Simulation summary

r²SCAN+rVV10 predicts that lanthanum vanadium oxide (LaVO₃) (space group Pnma) has a largest local magnetic moment (spin contribution) of 1.804 μ_B. As measured, it has an ordered moment of 1.2 μB (for V).